Simulation summary

MACE-MPA-0 (machine-learned potential) predicts that Ni₂AgCuAl₂ (space group Amm2) has a formation energy from the elements of -0.13 eV per atom.
rSCAN predicts that WMo2NbTe8 (space group Pm) (remark: doubtful: it includes the strain energy of another functional's geometry) has a formation energy from the elements of -0.27 eV per atom.
PBE gives SnGe₂Si (space group Cm) (Cm atomic arrangement with 62% mixed pairs) a formation energy from the elements of 0.07 eV per atom.
PBE predicts that Tm₅NiPb₃ (space group P6₃/mcm) has a formation energy from the elements of -0.50 eV per atom.
PBE gives InSbNAs (space group P3m1) a formation energy from the elements of 0.35 eV per atom.
PET-OMAD-S (machine-learned potential) predicts that Sn₄S₂SeTe (space group Pmmm) has a formation energy from the elements of -0.37 eV per atom.
MACE-MPA-0 (machine-learned potential) predicts that MnFeCo₂Ni₄ (space group Pmm2) has a formation energy from the elements of -0.06 eV per atom.
PBEsol gives TiMnO4 (space group Pmn21) (remark: not the ground state) a formation energy from the elements of -2.38 eV per atom.